Computed values

The etch step *TaOCl2 + *Cl → TaOCl3(g) (the Ta is an adatom, and takes Cl from the terrace) on (110) surface of tantalum carrying 3.3 Cl per nm² on the terrace (cell area 1.23 nm²) was studied in transition-state theory on rev-vdW-DF2//r2SCAN+rVV10 (remark: not checked against measurements; the products lie above the transition state), where its log10 of the rate constant of crossing the barrier in s⁻¹ (25 °C) equals -1.0, its log10 of the rate constant of crossing the barrier in s⁻¹ (250 °C) equals 4.8 and its log10 of the rate constant of crossing the barrier in s⁻¹ (600 °C) equals 7.9. An O atom (bonded to 1 In and 2 Ga; 3.85 Å from the defect) at an O vacancy holding two H (charge 0; as two H on metals; the missing O was bonded to 3 Ga; nearest metals Ga at 1.9 Å, Ga at 2.3 Å, Ga at 2.4 Å, Ga at 2.9 Å and Ga at 3.0 Å) in amorphous In-Ga-O with In:Ga = 1:2 was studied in DFT-r2SCAN (remark: not checked against measurements; a learned potential made the glass; with the core hole its sign may differ), where its initial-state O 1s binding-energy shift (relative to its element's mean in the defect-free film) equals 0.04 eV and its initial-state O 1s binding-energy shift (relative to the same atom without the defect) equals -0.07 eV. An O atom (of a hydroxyl; neighbours Ga at 1.96 Å (which has 5 O), Ga at 1.98 Å (3 O), In at 2.42 Å (5 O); H at 1.019 Å; 1.02 Å from the defect) at interstitial H (charge -1; as a hydroxyl; nearest metals Ga at 2.3 Å, In at 2.5 Å, Ga at 2.5 Å, In at 2.6 Å and In at 2.9 Å) in amorphous multicomponent oxide with In, Ga and Zn cations in a mole ratio of 3:2:1 was studied in DFT-r2SCAN (remark: such values missed their lab check; a learned potential made the glass; metals trap two of the electrons, and in HSE06 such forms are almost never as stable as charge +1; includes a lasting rearrangement of the glass), where its quadrupole coupling C_Q of ¹⁷O equals -3.32 MHz and its field-gradient asymmetry η equals 0.66. Within DFT-r2SCAN, the (V_O + N_O) complex in baddeleyite-type HfO2 (3-fold Hf-coordinated O site (mean distance 2.08 Å) and 3-fold Hf-coordinated O site (mean distance 2.08 Å), total magnetic moment 0 μB for q = +3 and 1 μB for q = +2, metastable configuration for q = +3) (remark: one charge is never the lowest (negative U)) is found to have a mass-weighted displacement ΔQ between the charge states (+3/+2) of 5.33 amu^½ Å and a largest displacement of an atom between the charge states (+3/+2) of 0.66 Å. the gas-phase protolysis WH2Cl3 + H2 → WH3Cl2 + HCl was studied in r2SCAN-D4//ωB97X-D3(BJ) (remark: the same calculation in ωB97M-V missed its lab check on transition metals' reaction enthalpies; a structure keeps a stray imaginary mode; strong spin-orbit coupling is left out), where its reaction enthalpy at 298 K equals 103.6 kJ/mol. Within DFT-r2SCAN, F-43m GaP with [C_Ga] = 1.5×10²¹ cm⁻³ (6.25% of Ga sites) (periodic dopants in charge state q = 0, undoped lattice parameters from r2SCAN, w/o SOC) (remark: not checked against measurements) is found to have a computed mean energy of the impurity band in the gap (above the valence band edge) of 1.46 eV, a computed bottom of the impurity band in the gap (above the valence band edge) of 0.92 eV, a computed top of the impurity band in the gap (above the valence band edge) of 1.63 eV, a filling of the impurity band in the gap of 50 %, a share on C of the impurity band in the gap of 18 % and a share on C's neighbors of the impurity band in the gap of 33 %. Mn substituting for Cu at the Σ5 (310)[001] symmetric tilt grain boundary in θ-CuAl2 (2.2 solute atoms per nm²) was studied in DFT-r2SCAN (remark: may include another fault beside the boundary; the solute's site lies off the boundary plane), where its shortest Mn-Cu distance equals 2.34 Å, its shortest Mn-Al distance equals 2.41 Å, its Bader charge of the Mn solute equals -1.94 e and its expansion normal to the boundary, relative to the clean one equals 0.03 Å. Within PBEsol on HSE06 geometries, a Si dangling bond (backed by three Si) (charge 0; spin moment 1 μB; 0.7 Å into the Si from the Si/SiO2 interface at the channel's lower face; nearest its centre are Si at 0.0 Å, Si at 2.3 Å and Si at 2.3 Å) in a stack of ZrO2/SiO2 on a (001)-oriented silicon substrate (remark: atoms' shifts narrowly missed their lab check; one small model of the interface) is found to have an initial-state Si 2p binding-energy shift caused by the defect (one atom 0.0 Å from the defect's centre) of 0.26 eV, an initial-state Si 2p binding-energy shift caused by the defect (mean over 2 atoms 2.3 Å from the defect's centre) of 0.08 eV, an initial-state Si 2p binding-energy shift caused by the defect (one atom 2.4 Å from the defect's centre) of -0.03 eV, an initial-state Si 2p binding-energy shift caused by the defect (mean over 2 atoms 3.4 Å from the defect's centre) of 0.04 eV, an initial-state O 1s binding-energy shift caused by the defect (one atom 3.5 Å from the defect's centre) of -0.03 eV and an initial-state O 1s binding-energy shift caused by the defect (mean over 2 atoms 3.6 Å from the defect's centre) of -0.04 eV. Within rev-vdW-DF2, the reaction Al(N(CH3)2)(EtCp)* → Al(EtCp)* + N(CH3)2* on Al/Ru-terminated RuAl(110) (remark: this method puts whole depositions too far uphill; an adsorbate's ring lies on the surface, and has nearly left its metal) is found to have a reaction energy (each species adsorbed separately) of 0.47 eV. Within DFT-r2SCAN, the (V_O + C_O) complex in β-Ga2O3 (space group #12) (4-fold Ga-coordinated O site (mean distance 2.01 Å) and 3-fold Ga-coordinated O site (mean distance 1.87 Å), total magnetic moment 1 μB for q = -1 and 0 μB for q = -2, metastable configuration for q = -1) (remark: one charge is never the lowest (negative U); the carrier changes its orbital on the way; the host also self-traps holes; such barriers missed their lab check, and real ones can be far lower) is found to have a Marcus capture barrier (hole capture at charge -2) of 0.42 eV. Within DFT-r2SCAN, the (Y_Ge + P_Ge) complex in α-quartz GeO2 (charge 0, atom: Y with 4 O at 2.08 to 2.20 Å, part of the defect) is found to have a Bader charge of Y (ground state) of 2.25 e. the oxygen vacancy (V_O) close to the interface of indium-terminated InP(001) with HfO2 (1.2 Å into the amorphous HfO2 from interface 1, the upper cation-terminated (001) face of InP against HfO2, at a site bonded to 2 Hf + 1 In) was studied in DFT-HSE06 (remark: one site in one model; shallow levels aren't counted; a nearby site is lower; a lower state of another sort isn't counted; a lower structure may be missing), where its stable charge with the Fermi level at the VBM of InP equals 2 e and its stable charge with the Fermi level at the CBM of InP equals 0.00 e. The (V_Sc + Zr_Sc) complex in cubic Sc2O3 (charge -2, on the Sc site with 6 O at 2.12 Å and the Sc site with 6 O at 2.08 to 2.16 Å, atom: O with 3 Sc at 1.97 to 2.08 Å, 2.4 Å from the defect) was studied in PBEsol ΔSCF on r2SCAN geometries (remark: such values missed their lab check), where its core-level O 1s binding-energy shift (relative to the perfect crystal) equals -1.13 eV. Within r2SCAN on HSE06 geometries, the Pt_In defect in zinc-blende InP (space group #216) (charge +1, spin 1, about Cs symmetry, nucleus: In with 4 P at 2.55 to 2.61 Å, 4.17 Å from the atom with the most spin) (remark: the ground state is unsure; the isotropic part lacks core polarization; in a test radical the isotropic part was over 25% off the all-electron value) is found to have an isotropic ¹¹⁵In hyperfine coupling a of 61.9 MHz and an axial ¹¹⁵In hyperfine coupling b (A∥ = a + 2b) of 6.62 MHz. Within RPBE on r2SCAN geometries, Mg substituting for Rh at the (111) coherent twin boundary in Rh (space group #225) (remark: not checked against measurements) is found to have a segregation energy (on the site near the fault that is lowest in r2SCAN, but not in this method, negative if bound) of -0.069 eV. The reaction O-H* + WF6 → O-WF5* + HF (first ligand exchange) on α-Al2O3(0001) hydroxylated to 5.1 terminal OH/nm² and 5.1 bridging OH/nm² (simulation cell of area 1.37 nm²) was studied in transition-state theory on r2SCAN+rVV10 (remark: this method missed its lab check on barriers; a lower path may exist), where its log10 of the rate of crossing the barrier in s⁻¹ (from the gas at 1 Torr, per free site, 200 °C) equals 3.0, its log10 of the rate of crossing the barrier in s⁻¹ (from the gas at 1 Torr, per free site, 300 °C) equals 2.6, its log10 of the rate of crossing the barrier in s⁻¹ (from the gas at 1 Torr, per free site, 400 °C) equals 2.4, its log10 of the rate constant of crossing the barrier in s⁻¹ (from the adsorbed state, 100 °C) equals 3.0, its log10 of the rate constant of crossing the barrier in s⁻¹ (from the adsorbed state, 200 °C) equals 5.1 and its log10 of the rate constant of crossing the barrier in s⁻¹ (from the adsorbed state, 300 °C) equals 6.5. An O atom (neighbours Ga at 1.89 Å (which has 4 O), Zn at 1.99 Å (4 O), Zn at 2.00 Å (4 O), Zn at 2.05 Å (4 O); 3.89 Å from the defect) at an O vacancy holding one H (charge +1; as H on metal; the missing O was bonded to 1 Ga and 3 Zn; nearest metals Ga at 1.8 Å, Zn at 2.3 Å, Zn at 2.4 Å, Zn at 2.5 Å and Zn at 3.6 Å) in amorphous Ga-Zn-O with Ga:Zn = 1:2 was studied in LAK on r2SCAN geometries (remark: such values missed their lab check; a learned potential made the glass), where its quadrupole coupling C_Q of ¹⁷O equals -1.99 MHz and its field-gradient asymmetry η equals 0.06. the reaction Ru(PhEt)(chd)* → Ru(cyclo[C(CHCH3)CHCHCHCHCH])(chd)* + H* on Ru(0001) precovered with 7.5 CO per nm² (1.59 nm² cell, PhEt: ethylbenzene, chd: 1,3-cyclohexadiene) was studied in RPBE//rev-vdW-DF2 (remark: the barrier may be too high, as the path starts above the reactants' lowest state; any barrier to entering the layer is left out), where its energy of the transition state relative to the gas-phase reactant equals 2.78 eV. Within RPBE//rev-vdW-DF2, AlClI2/Ni2Al3(10-11) (Al-terminated) (remark: the same calculation in rev-vdW-DF2 missed its lab check on binding energies) is found to have a harmonic free energy of adsorption at 10 Pa (200 °C) of -0.62 eV, a harmonic free energy of adsorption at 10 Pa (300 °C) of -0.35 eV and a harmonic free energy of adsorption at 10 Pa (400 °C) of -0.09 eV. Within DFT-PBEsol, the band of the bend of CH bonded to two C and Hf (mixed with the C-C stretch of CH bonded to two C and Hf; antisymmetric deformation of CH3 bonded to N; the highest in wavenumber of 6 such; 3 modes per cell) at the reacting site before the step O-H* + (O)2Hf(C5H5)(NMe2)* → (O)3Hf(C5H5)* + HNMe2 (earlier: HfCp(NMe2)3 binds at O-H and loses NMe2 as HNMe2, then the grafted group loses NMe2 as HNMe2 to another O-H) on amorphous SiO2 with 4.1 OH per nm² (1.5 nm² cell) (remark: such values missed their lab check in r2SCAN+rVV10; one small patch, and a learned potential made the glass) is found to have a harmonic wavenumber (intensity-weighted mean) of 1416 cm-1. the Ti-O bond-breaking step in wet etching of TiO2 (modeled by the Ti(OH)3-OTi(OH)3 cluster) by liquid water (no explicit water beyond the model, etchant concentration 1 mol·L⁻¹, hydrolysis mechanism) was studied in ωB97M-V/C-PCM//B3LYP-D4 (remark: this method missed its lab check; includes the metal's uptake of water; the metal may hold too few waters; forms with a further bridge, which can be much lower, were left out), where its Gibbs energy of the reactant complex relative to the separated reactants (25 °C) equals -0.5 kJ/mol, its Gibbs energy of the transition state relative to the separated reactants (Ti-O breaks, 25 °C) equals 44.3 kJ/mol and its Gibbs energy of the product complex relative to the separated reactants (25 °C) equals 40.5 kJ/mol. a Se vacancy with added F close to the interface between amorphous Al2O3 and the underlying monolayer WSe2 (1.6 Å from interface 1 in monolayer WSe2) was studied in HSE06+D3(BJ) (remark: one site in one model; includes a wider rearrangement of the stack; not checked against measurements), where its passivation reaction energy (negative if exothermic) exchanging atoms with F2 molecules (Fermi level at mid-gap of monolayer WSe2) equals -4.47 eV and its passivation reaction energy (negative if exothermic) from HF, releasing 1/2 H2 (Fermi level at mid-gap of monolayer WSe2) equals -1.57 eV. the reaction SiCH3* + H* → CH4* + Si* on Co/Si-terminated CoSi2(110) was studied in harmonic transition-state theory on rev-vdW-DF2 (remark: this method missed its lab check on barriers), where its log10 of the forward rate constant in s⁻¹ (200 °C, per site at unit coverages) equals -8.8, its log10 of the forward rate constant in s⁻¹ (300 °C, per site at unit coverages) equals -4.9, its log10 of the forward rate constant in s⁻¹ (400 °C, per site at unit coverages) equals -2.2 and its log10 of the backward rate constant in s⁻¹ (300 °C, per site at unit coverages) equals -1.4. An O atom (bonded to 2 In and 1 Ga; 2.82 Å from the defect) at an O vacancy holding two H (charge 0; as two H on metals; the missing O was bonded to 2 In and 2 Zn; nearest metals In at 2.2 Å, In at 2.2 Å, Zn at 2.4 Å, Zn at 3.1 Å and Zn at 3.1 Å) in amorphous multicomponent oxide with In, Ga and Zn cations in a mole ratio of 2:1:3 was studied in DFT-r2SCAN (remark: such values missed their lab check; a learned potential made the glass), where its quadrupole coupling C_Q of ¹⁷O equals 3.77 MHz and its field-gradient asymmetry η equals 0.40. A Ta atom (in C8H24N4Ta; bonded to 4 N, and to N of the surface) of the adsorbed product of the step N-H* + Ta(NMe2)5 → N-Ta(NMe2)4* + HNMe2 on TiN(111), with a full layer of NH in the places of the next N (coverage 1.08 per nm²) was studied in r2SCAN ΔSCF on r2SCAN+rVV10 geometries (remark: not checked against measurements; an idealized termination; the product may have lower forms; less sure for a transition metal in a compound), where its core-level Ta 4f7/2 binding-energy shift (relative to Ta bonded to 5 N in gaseous Ta(NMe2)5, after adding the adsorbate-free surface's work function) equals -2.01 eV, its initial-state part of the Ta 4f7/2 shift (relative to Ta bonded to 5 N in gaseous Ta(NMe2)5, after adding the adsorbate-free surface's work function) equals -0.18 eV and its final-state (screening) part of the Ta 4f7/2 shift (relative to Ta bonded to 5 N in gaseous Ta(NMe2)5, after adding the adsorbate-free surface's work function) equals -1.83 eV. Within TASK on r2SCAN geometries, Ge (Fd-3m) with Cd on 0.781% of the Ge sites (3.4×10²⁰ cm⁻³) (periodic array of neutral dopants, at the undoped r2SCAN lattice, no spin-orbit coupling, conduction band edge taken at L) (remark: not checked against measurements) is found to have a shift of the valence band edge on doping (aligned at the host's cores) of 0.216 eV, a spectral weight kept by the valence band edge of 75 %, a share of the valence band edge on Cd of 5.8 %, a shift of the conduction band edge on doping (aligned at the host's cores) of 0.037 eV, a spectral weight kept by the conduction band edge of 96 % and a share of the conduction band edge on Cd of 0.2 %. An ordered monolayer of the thiol C18H38S (R-SH → RS* + ½ H2, R = octadecyl) on bare θ-TaN(0001), ending in Ta (coverage 4.48 molecules nm⁻², 1 per surface cell) was studied in rev-vdW-DF2 (remark: not checked against measurements), where its work function of the uncoated surface equals 5.30 eV. the product complex for the gas-phase ligand-exchange reaction SiF2(CH2CH3)2 + Zn(C2H5)2 → SiF(CH2CH3)3 + Zn(C2H5)F (singlet state) was studied in ωB97M-V//ωB97X-D3(BJ) (remark: not checked against measurements), where its enthalpy at 298 K relative to the separated reactants equals 0.5 kJ/mol. Within r2SCAN+rVV10 on rescaled PBEsol geometries, the solute element Si at the (111)-oriented free surface of Co (space group #225) (vicinal (332) face without reconstruction, 11.3 Å terraces separated by close-packed B ledges (triangular microfacets), one Si solute per 7.3 Å of ledge, incorporated in place of an edge Co atom) is found to have a magnetic moment of Si of 0.1 μB. the surface reaction CH3CH2I_ads → CH3CHI_ads + H_ads on Ir(111) with 11.6 × 10¹⁴ cm⁻² of preadsorbed F (A = 1.03 nm²) was studied in RPBE//rev-vdW-DF2 (remark: any barrier to entering the layer is left out), where its energy of the transition state relative to the gas-phase reactant equals 0.14 eV. P on Si's site in Si2ON2 (space group Cmc21) was studied in r2SCAN with HSE06 band edges (remark: a further charge may be stable; this method missed its lab check), where its lowest stable charge equals -3 e. The (Sc_Zr + Sc_Zr) complex in monoclinic ZrO2 (space group #14) (charge -1, spin 1/2, about C1 symmetry, nucleus: Zr with 7 O at 2.05 to 2.24 Å, 2.24 Å from the atom with the most spin) was studied in PBEsol on HSE06 geometries (remark: this charge is never the stable one; the isotropic part lacks core polarization), where its axial ⁹¹Zr hyperfine coupling b (A∥ = a + 2b) equals 0.34 MHz.